Simulation summary

Crystal  System  Theory  Remark  Result
Hf(NEtMe)4 adsorbed on bare β-Mo2N(001)  molecular adsorption, coverage 0.69 nm⁻²  r²SCAN+rVV10  this method missed its lab check; the surface is metastable, as it has a lower form  adsorbate binding energy E_b (more negative = stronger binding) -3.91 eV
gaseous CoOBr2  name: dibromooxocobalt  ωB97M-V//ωB97X-D3(BJ)  -  E(sextet) − E(quartet) 0.27 eV
individual H atom on the (111) surface of Pt  -  RPBE  not checked against measurements  energy change on adsorbing an isolated atom on the surface (negative if bound) -2.642 eV
gaseous Cu(iPr-amd)  10 Pa in 100 Pa of N2, iPr-amd: N,N'-diisopropylacetamidinate  unimolecular rate theory on ωB97M(2)//PBE0-D3(BJ)  the same calculation in ωB97M-V missed its lab check on main-group rates; the vapour is mostly oligomers, which may decompose faster; faster routes may be missing  log10 of the total one-step unimolecular decomposition rate by way of monomers in s⁻¹ (100 °C) -23.7; log10 of the total one-step unimolecular decomposition rate by way of monomers in s⁻¹ (200 °C) -13.4; log10 of the total one-step unimolecular decomposition rate by way of monomers in s⁻¹ (300 °C) -6.9; log10 of the total one-step unimolecular decomposition rate by way of monomers in s⁻¹ (400 °C) -2.6; temperature at which the total one-step unimolecular decomposition rate by way of monomers reaches 0.01 s⁻¹ 420 °C
NF₃ on the TiN(111) surface passivated by a complete layer of NH where the next N layer would be  coverage 1.08 per nm², reacted: split into NHF2 (with H from the surface, unbound) and F (on Ti), 1 F-N bond opened  r²SCAN+rVV10  not checked against measurements; an idealized termination; other products may be lower  reactive adsorption energy relative to the gas-phase molecule (negative = exothermic) -2.99 eV
interstitial Al atom in a-SiOₓ (x = 1.75)  charge q = +2, E_F − E_VBM = E_g/2, mean of the per-cell minimum-energy sites  PBEsol on r²SCAN geometries  not checked against measurements; the glass is a bond-switching model  dissolution energy relative to bulk Al 4.14 eV; solution energy referenced to the isolated Al atom 0.33 eV
bare AlN (101̄0) substrate  S atom (in C2H5S; bonded to C, and to 2 Al of the surface) of reacted EtSH (split into C2H5S (on Al) and H (on N)), θ = 1.08 nm⁻²  HSE06 ΔSCF on r²SCAN+rVV10 geometries  its lab check passed, but had no case like this; other products may be lower  S 2p3/2 core-electron binding energy (CEBE) from the adsorbate-free substrate's vacuum level on a scale anchored to one measured line 166.99 eV
gaseous Si2H5Cl  name: chlorodisilane  ωB97X-D3(BJ)  -  vibrational zero-point energy 1.195 eV; lowest harmonic frequency 106 cm^-1; highest ν_harm 2265 cm^-1
a-InGaZnO₄ (cooling rate 270 K/ps)  In atom (neighbours O at 2.04, 2.06, 2.08 and 2.14 Å; nearest metal Ga at 2.87 Å; 2.43 Å from the defect) at an O vacancy (charge +2; the missing O was bonded to 2 In and 1 Ga; nearest metals Ga at 1.9 Å, In at 2.4 Å, In at 2.6 Å, Ga at 3.5 Å and Ga at 3.5 Å)  r2SCAN  such values missed their lab check, which had only other elements; a learned potential made the glass  ¹¹⁵In NQCC (C_Q) 282 MHz; electric field gradient asymmetry parameter 0.62
the gas-phase ion-pair formation e⁻ + AlMe(OEt) → Al(OEt)⁺ + CH3⁻ + e⁻  -  r²SCAN-D4//ωB97X-D3(BJ)  not checked against measurements  thermochemical onset at 0 K 10.01 eV
initially clean α-MoO₃(010) surface after adsorption of 0.8 HF molecules per nm²  1.29 nm² surface cell  r²SCAN+rVV10  the slab may be too thin  vacuum-referenced VBM of the slab's upper half -8.88 eV; LUMO energy of the top half of the slab with respect to the vacuum level -6.55 eV
Si₀.₅Ge₀.₅(100)(2×1) at 1 ML Cl coverage (one Cl on each dimer atom)  SiH2Cl2 adsorbed, 1.22 nm² supercell  HSE06-D3(BJ)//r²SCAN+rVV10  not checked against measurements; one random arrangement of the alloy  energy change on adsorption of the intact molecule (negative if bound) -0.31 eV
hydroxylated monoclinic HfO2(001), with 7.6 bridging OH per nm²  surface Hf atom (bonded to 6 O, and to N of the adsorbate; 0.9 Å below the adsorbate-free surface's top heavy atom) beside the adsorbed product of the step O-H* + Hf(NEtMe)4 → O-Hf(NEtMe)3* + HNEtMe, coverage 0.95 per nm²  r²SCAN ΔSCF on r²SCAN+rVV10 geometries  its lab check passed, but had no case like this; its calibration, in a metal, may not carry over; the product may have lower forms; less sure for a transition metal in a compound  Hf 4f7/2 core-electron binding energy (CEBE) from the adsorbate-free substrate's vacuum level on a scale anchored to one measured line 21.35 eV
gas-phase reaction Al(hfac)I2 → AlI2 + hfac  hfac: hexafluoroacetylacetonate  a collision-limit estimate on ωB97M(2)//PBE0-D3(BJ) with Lindemann falloff  not checked against measurements  log10 of the upper limit to the rate constant in s⁻¹ at 300 °C in 100 Pa of N₂ -28.7
the gas-phase dissociative ionization e⁻ + InH2(NEt2) → InH2 + NEt2⁺ (rearranged) + 2 e⁻  -  CCSD(T)//ωB97X-D3(BJ)  not checked against measurements  thermochemical onset at 0 K 7.91 eV
wurtzite AlN with B on 25% of the cation sites, with the dopants filling whole columns along c  stress-free, Al36B12N48 cell, single domain  r2SCAN  the same calculation in r2SCAN+rVV10 missed its lab check  piezoelectric modulus d33 4.0 pm/V; piezoelectric modulus d31 -1.6 pm/V; piezoelectric modulus d15 -0.7 pm/V; thin-film piezoelectric coefficient d33,f along c, substrate-clamped 2.96 pm/V